DFT results

Crystal, Space group, System, Method, Remark, ²⁷Al isotropic hyperfine coupling constant [MHz], Axial part b of the aluminum-27 hyperfine interaction (A∥ = A_iso + 2b) [MHz]
wurtzite AlN, P63mc, "Ge on Al's site next to interstitial N, charge +1, spin 1/2, about Cs symmetry, nucleus: Al with 4 N at 1.84 to 1.88 Å, 2.54 Å from the atom with the most spin, mean of 2 alike", r2SCAN on HSE06 geometries, the isotropic part lacks core polarization, 56.5, 8.16
theta-Al₂O₃, -, "substitutional Si on the Al site adjacent to substitutional N on the O site, charge +1, spin 1/2, on the Al site with 4 O at a mean 1.77 Å and the O site with 3 Al at a mean 1.79 Å, about C1 symmetry, nucleus: Al with 5 O at 1.87 to 2.00 Å and 1 N at 1.97 Å, 1.97 Å from the atom with the most spin", r2SCAN on HSE06 geometries, the isotropic part lacks core polarization, -23.5, 0.52